DFT results

Crystal	Symmetry	Case	Method	Result	experiment
W2Se3Te	P3m1	-1.2% uniaxial strain along [1-100]	rev-vdW-DF2	cell parameter a 3.331 Å; unit cell dimension c 13.38 Å; ρ 9.393 g/cm³; ⟨dNN⟩ 2.573 Å; shortest W nearest-neighbour distance 2.540 Å; distance from W to its farthest first-shell neighbor 2.720 Å	-
Pt2Se3Te	P3m1	-2.4% biaxial strain in the (0001) plane	rev-vdW-DF2	cell parameter a 3.577 Å; unit cell dimension c 11.57 Å; ρ 9.780 g/cm³; ⟨dNN⟩ 2.598 Å; shortest Te nearest-neighbour distance 2.702 Å; distance from Te to its farthest first-shell neighbor 2.702 Å	-
Ag1 Ga1 Te2	Fdd2	-	PBEsol	cell parameter a 8.860 Å; cell length b 8.863 Å; unit cell dimension c 12.13 Å; ρ 6.038 g/cm³; ⟨dNN⟩ 2.661 Å	Ag1 Ga1 Te2 (chalcopyrite, I-42d): density 6.05 g/cm³ (X-ray)
Ni1 Pd1 Si2	Pmc2_1	-	PBE	cell parameter a 3.396 Å; cell length b 5.931 Å; unit cell dimension c 5.411 Å; ρ 6.742 g/cm³; ⟨dNN⟩ 2.349 Å	-